AlGaS2I2 (Pc); r2SCAN+D3(BJ); average distance from Ga to its 4 nearest neighbors 2.369 Å; average distance from Al to its 4 nearest neighbors 2.343 Å
keatite (silica), neutral vacancy on the oxygen sublattice (site 1 of 3), supercell of 36 atoms; HISS; calculated widest band gap in the vicinity of the Fermi level 7.637 eV; calculated HOMO-LUMO energy gap ΔEHL 7.637 eV [measured: undoped SiO2 (phase not stated): band gap 9.0 eV (indirect)]
UCoO₄ (Imma), chromium at the cobalt position, site fraction 1/4; DFT-PBEsol; unit-cell edge length a 6.518 Å; lattice parameter b 6.751 Å; c-axis lattice parameter 6.264 Å; average distance from the dopant site to its 6 nearest neighbors 1.969 Å; relative change in mean atomic volume -0.737 %
ZrPtSSe3 (Pm), neutral Pt-on-Zr antisite, 24-atom cell, from the pure elements; r2SCAN+D3(BJ); E_form 3.4 eV